Calculations on N in the Σ7 (0001) twist grain boundary of HCP Ru (ground-state interstitial site, Γ = 1/1.33 atoms/nm²) with r2SCAN (remark: this method missed its lab check) yield a segregation energy from an interstitial site in bulk Ru (negative if bound) of -1.51 eV.

Calculations on an iodine-on-silicon substitution (I_Si) in FeSi-type RuSi in P2₁3 (each chemical potential set to the energy per atom of the pure element) with HSE06 (remark: an unsure finite-size correction; not checked against measurements) yield a formation energy with Fermi level in mid gap of 6.17 eV, a most stable charge with Fermi level in mid gap of 2 e, a formation energy with Fermi level at valence band top (charge +3) of 5.14 eV, a formation energy with Fermi level at valence band top (charge +2) of 5.42 eV and a formation energy with Fermi level at valence band top (charge +1) of 5.82 eV.

With HSE06 ΔSCF, we obtain for a Si atom (bonded to 3 Si at 2.35 to 2.37 Å; 0.0 Å from the defect's centre; 0.6 Å into the Si from the interface) at a Si dangling bond (backed by three Si, a centre of the Pb family) (charge -1; 0.6 Å into the Si from the interface) in a stack of SiO₂ layer on the (110) surface of silicon (remark: atoms' shifts narrowly missed their lab check; one small model of the interface; the frozen core made Si's shifts 12% too large in test molecules) a core-level Si 2p binding-energy shift (relative to the mean line inside the Si without the defect) of -1.55 eV.

With B3LYP-D4/C-PCM, we obtain for the second transition state in the aqueous cleavage of the Si-C bond of Si(OH)3-CH2SiH3 (a cluster model of SiC or SiCO) by water (3 further explicit waters, in pure water, associative path; at this point: Si-C breaks and 2 H transfers) a Si-C distance (bond to the leaving group) of 2.786 Å and a magnitude of the imaginary frequency of 276 cm-1.

Calculations on the reaction PH3 → PH2* + H* on bare Si₀.₅Ge₀.₅(100) slab whose surface dimers are buckled with p(2×2) periodicity (slab cell with a surface area of 1.22 nm²) with r²SCAN+rVV10 (remark: not checked against measurements; one random arrangement of the alloy) yield a reaction energy (from the separated reactants to the adsorbed products) of -1.66 eV.

Calculations on CsCl-type ScZn with optB88-vdW//rev-vdW-DF2 (remark: not checked against measurements) yield a harmonic free energy of formation at 200 °C of -0.402 eV/atom, a harmonic free energy of formation at 300 °C of -0.399 eV/atom and a harmonic free energy of formation at 400 °C of -0.396 eV/atom.

Calculations on tricarbonyl(trimethylenemethane)ruthenium adsorbed on a full inhibitor layer of (dimethylamino)trimethylsilane (bound by SiMe3(NMe2) + H* → SiC3H9* + C2H7N; 2.0 per nm²), less one molecule per cell, on β-Si₃N₄(0001) with 6.0 × 10¹⁴ cm⁻² OH and 6.0 × 10¹⁴ cm⁻² NH (slab cell with a surface area of 1.50 nm²) with optB88-vdW//r²SCAN+rVV10 (remark: not checked against measurements; the slab has a lower form) yield a molecular adsorption energy (negative if bound) of -0.85 eV.

With r²SCAN+rVV10 on rescaled rev-vdW-DF2 geometries, we obtain for P in place of one Ti atom 1.1 Å below the Si/Ti-terminated Ti5Si3(0001) surface (P relaxes off the site) (remark: the same calculation in rev-vdW-DF2 missed its lab check on pure metals; the slab may have a lower magnetic state; not fully relaxed) a substitution energy (P taken from gaseous PH3 minus 3/2 H2, Ti returned to solid Ti) of 1.72 eV and a segregation energy (from the like site 3.8 Å deep, negative if this site is favored) of -0.35 eV.

With harmonic transition-state theory on rev-vdW-DF2, we obtain for the fragmentation of adsorbed Ta(CH₂)(CH₃)₂Cl₂ into Ta(CH₃)₂Cl₂ and CH₂ adspecies on Al-terminated Al₃Ta(110) (remark: this method missed its lab check on barriers) a log10 of the forward rate constant in s⁻¹ (200 °C) of 7.6, a log10 of the forward rate constant in s⁻¹ (300 °C) of 8.4, a log10 of the forward rate constant in s⁻¹ (400 °C) of 8.9 and a log10 of the backward rate constant in s⁻¹ (300 °C, per site at unit coverages) of 3.6.

Calculations on the gas-phase reaction Ru(chd)(CO)2 + B(OH)(OSiH3)2 → RuH(OB(OSiH3)2)(chd)(CO)2 (second reactant: a molecular model of boron's hydroxyl; surface modeled: silica; chd: 1,3-cyclohexadiene) with ωB97X-D3(BJ) yield an activation entropy at 298 K and 1 bar (from separated reactants, singlet path) of -190.0 J/(mol K) and a zero-point contribution to the activation enthalpy (from separated reactants, singlet path) of -10.1 kJ/mol.

With PBE0-D3(BJ)//ωB97X-D3(BJ), we obtain for the gas-phase dissociative ionization e⁻ + As(NMe2)2 → As(NMe2)⁺ + NMe2 + 2 e⁻ (remark: not checked against measurements) a thermochemical threshold energy at 0 K of 9.15 eV.

Calculations on NiAl in Pm-3m (in shear on (112) along [-1-11], other stresses relaxed) with r2SCAN yield a distance between the Ni-Ni neighbours that the load stretches most (at 0% shear strain) of 2.860 Å, a distance between the Ni-Ni neighbours that the load stretches most (at 1.4% shear strain) of 2.885 Å, a distance between the Ni-Ni neighbours that the load stretches most (at 3.5% shear strain) of 2.924 Å, a distance between the Ni-Ni neighbours that the load stretches most (at 7% shear strain) of 2.989 Å, a distance between the Ni-Ni neighbours that the load stretches most (at 10.5% shear strain) of 3.056 Å and a distance between the Ni-Ni neighbours that the load stretches most (at 14% shear strain) of 3.124 Å.

Calculations on one N2 molecule in amorphous Si₄₀C₄₄H₆₀ (SiC:H, [H] = 42 at.%) (lowest-energy solute site in one amorphous cell, centred 2.3 Å from the nearest atom of the solute-free host, minimum solute–host separation r(N–H) = 2.43 Å) with r²SCAN+rVV10 (remark: not checked against measurements; the glass is a bond-switching model) yield a solution energy (from the free gas, negative if bound) of 0.01 eV and a zero-point correction to the solution energy of 0.04 eV.

Calculations on MoO₂Cl₂ adsorbed on Mo(321) with an H precoverage of 10.8 nm⁻² (lateral cell area: 1.11 nm²) with r²SCAN+rVV10//rev-vdW-DF2 (remark: the same calculation in rev-vdW-DF2 missed its lab check on clean surfaces; a pose with a barely broken bond is lower; an adsorbed state may be short-lived; it may split as it lands) yield an adsorption energy (negative if bound) of -5.00 eV and a change in adsorption energy from the clean surface (positive if weaker) of 1.81 eV.

With r²SCAN+rVV10, we obtain for the reaction RuCp2 → Ru(C5H5)* + C5H5* (RuCp2 = bis(cyclopentadienyl)ruthenium) on Cu2O(100) with 5.6 bridging OH per nm² (a model of copper's native oxide) (1.43 nm² cell) (remark: not checked against measurements) a reaction energy (from the separated reactants to the adsorbed products, with the surface annealed) of 1.49 eV.

With LC-ωPBE-D3(BJ)/SMD//B3LYP-D4 with no outer waters and a literature proton hydration energy, we obtain for the reaction [ZrF(OH)₃(H₂O)₂](aq) ⇌ [ZrF(OH)₄(H₂O)]⁻(aq) + H⁺(aq) (remark: the same calculation in ωB97M-V/SMD missed its lab check; the method's mean absolute error on like measurements is 4.1 log units) a pKa at 25 °C of 10.2.

Calculations on one HCl molecule in H₁₂Si₁₀₈ model of a-Si:H with 10% H with transition-state theory on PBE0-D3(BJ) on r²SCAN+rVV10 geometries (remark: not checked against measurements; a learned potential made the glass; for the intact gas, which may also react with the glass; may be too low, as a cell with no path isn't counted; uncertain by an order of magnitude or more; a real film may be far more permeable) yield a log10 of the permeability in mol/(m s Pa) (dilute gas, 25 °C, median over 2 cells) of -52.3, a log10 of the permeability in mol/(m s Pa) (dilute gas, 200 °C, median over 2 cells) of -38.7 and a log10 of the permeability in mol/(m s Pa) (dilute gas, 400 °C, median over 2 cells) of -31.8.

Calculations on the reaction [C5H6N]* + Ru(tmm)(CO)3 → [C5H6N]Ru(tmm)(CO)2* + CO (Ru(tmm)(CO)3 = tricarbonyl(trimethylenemethane)ruthenium) at a full inhibitor layer of pyridine (bound by pyridine + H* → C5H6N*; 1.4 per nm²) on amorphous TiO2 with 4.1 OH per nm² (1.46 nm² cell) with ωB97M-V//r²SCAN+rVV10 (remark: not checked against measurements; a product has no bond to the surface, and might desorb; one patch of a glass that a learned potential made; other bonds change too; the reference layer relaxed to a lower form) yield a reaction energy (from the separated reactants to the adsorbed products) of 0.57 eV and a reaction energy (from the separated reactants to the separated products) of 0.82 eV.

Calculations on the gas-phase dissociative electron attachment e⁻ + SiH3(OSiMe3) → SiH3⁻ + OSiMe3 with r²SCAN-D4//ωB97X-D3(BJ) (remark: not checked against measurements) yield a thermochemical threshold energy at 0 K of 3.89 eV.

With LDA, we obtain for Li+V co-substituted AlN in the zinc blende structure (cation site fractions: Li 16.7%, V 16.7%) (0 GPa, Al₃₂Li₈V₈N₄₈ quasirandom supercell, single configuration) (remark: not checked against measurements; a structure wasn't relaxed in its final electronic state; a structure has almost no gap, so the k-mesh may be too coarse; an electronic state is unsure; sensitive to the k-mesh or electronic state) an energy relative to the wurtzite phase of 15.6 meV per formula unit.

Calculations on a parallel-plate capacitor of wurtzite-type Al₀.₆₇Sc₀.₃₃N(0001) with both Ir(110) plates grounded (sharp-interface monodomain model, 8 cation planes, ordered supercell with zigzag minority-cation chains, Ir (fcc, Fm-3m) strained to the film's in-plane cell) with TASK on r²SCAN+rVV10 geometries (remark: the same calculation in HSE06 missed its lab check) yield an electron barrier (interface that the polarization points away from) of 2.29 eV, an electron barrier (interface that the polarization points toward) of 1.59 eV, a hole barrier (interface that the polarization points away from) of 1.49 eV and a hole barrier (interface that the polarization points toward) of 2.20 eV.

Calculations on the electron-impact fragmentation of BCl(AsH₃) gas into the anion BCl⁻ and the cation AsH₃⁺ with ωB97M-V//ωB97X-D3(BJ) (remark: not checked against measurements; the neutral has a lower form) yield a thermochemical threshold energy at 0 K of 9.87 eV.

With optB88-vdW//rev-vdW-DF2, we obtain for the reaction AlBr* + H* → Al* + HBr* on Al-terminated γ-TiAl(110) (remark: the same calculation in rev-vdW-DF2 missed its lab check; only an estimate, as no saddle converged) an activation barrier from the separately adsorbed reactants of 2.53 eV.

Calculations on an In atom (bonded to 6 O; 3.67 Å from the defect) at interstitial H (charge -1; as H on metal; nearest metals In at 1.9 Å, In at 2.0 Å, In at 2.8 Å, In at 2.8 Å and In at 3.3 Å) in In₂O₃ in the amorphous state with LAK on r²SCAN geometries (remark: such values missed their lab check, which had only other elements; a learned potential made the glass; usually not the lowest form at this charge) yield a quadrupole coupling C_Q of ¹¹⁵In of -99 MHz.

Calculations on CH₃CH(CH₃)NH₂ adsorbed on Al-terminated theta-CuAl₂(001) with rev-vdW-DF2 (remark: this method missed its lab check) yield an adsorption energy (negative if bound) of -1.17 eV and a formation energy (against CH4(g), NH3(g) and H2(g)) of 0.91 eV.

With transition-state theory on optB88-vdW//r²SCAN+rVV10 (no better than guessing on published processes), we obtain for the initial uptake of Mo(CO)6 after the inhibitor aniline (100 Pa; a layer with a one-molecule gap in each cell wherever it stays) on bare W(110) against amorphous Si₃N₄ having 4.3 NH₂ and 4.3 NH sites per nm² (P_prec = 10 Pa) (remark: r2SCAN+rVV10 missed its lab check on sticking probabilities; first steps on ideal surfaces, not a film's selectivity; one patch of a glass that a learned potential made; the slab has a lower form; this approach missed its lab check on selectivity; uptake on W(110) may be too high) a log10 of the uptake rate on W(110) over that on Si3N4 (150 °C) of 10.4, a log10 of the uptake rate on W(110) over that on Si3N4 (250 °C) of 9.2 and a log10 of the uptake rate on W(110) over that on Si3N4 (350 °C) of 8.4.

With ωB97M-V//r²SCAN+rVV10, we obtain for thiophene adsorbed on Si(100)-(2×1), with one Cl on each dimer atom (not dissociated, surface concentration 0.85E14 cm-2) (remark: not checked against measurements) an adsorption energy (negative if bound) of -0.30 eV.

Calculations on α-PbO2-type TiO2 with 1 Al for Ti and 1 P for Ti in 8 formula units (lowest arrangement found, stress-free, space group C2) with r²SCAN+rVV10 (remark: not checked against measurements; the α-PbO2-type cell's phonons weren't tested) yield a mean bond length of Ti of 1.938 Å, an effective coordination number of Ti of 5.5, a mean bond length of P of 1.719 Å, an effective coordination number of P of 5.9, a mean bond length of Al of 1.880 Å and an effective coordination number of Al of 5.9.

Calculations on O on N's site next to a vacancy of N in Si2N2O in Cmc21 (charge +1, spin 1/2, about C1 symmetry, nucleus: O with 2 Si at 1.61 to 1.64 Å, 1.61 Å from the atom with the most spin) with DD-PBE0 on HSE06 geometries (remark: this charge is never the stable one) yield an isotropic ¹⁷O hyperfine coupling a of -39.2 MHz, an axial ¹⁷O hyperfine coupling b (A∥ = a + 2b) of -11.5 MHz, a quadrupole coupling eQVzz/h of ¹⁷O of -4.97 MHz and a net spin on the atom (in its Voronoi cell) of 0.068 electrons.

With PBEsol, we obtain for the (10-14)[1-210] symmetric tilt grain boundary in AlB2-type TiB2 (remark: not checked against measurements) a grain boundary energy of 3.061 J/m².

With optB88-vdW//rev-vdW-DF2, we obtain for the reaction N2H4* + Cl* → NH2NH* + HCl* on Rh(211) (remark: the same calculation in rev-vdW-DF2 missed its lab check; freeing the products takes more than this barrier; a reactant or product has no intact minimum) an activation barrier from the separately adsorbed reactants of 1.63 eV.

With rev-vdW-DF2, we obtain for TiF₄ on Si-terminated C54-TiSi₂(111) a Ti-F bond length within the adsorbate of 1.76 Å.